Computed values

Within HSE06, Ta on Si's site in diamond cubic Si in Fd-3m (charge 0, spin 1/2, about D2d symmetry, nucleus: Si with 4 Si at 2.35 to 2.36 Å, 5.98 Å from the atom with the most spin, mean of 8 alike) (remark: the isotropic part lacks core polarization) is found to have a ²⁹Si isotropic hyperfine coupling constant of -0.97 MHz and an anisotropic part b of the silicon-29 hyperfine interaction (where A∥ = a + 2b) of -0.25 MHz.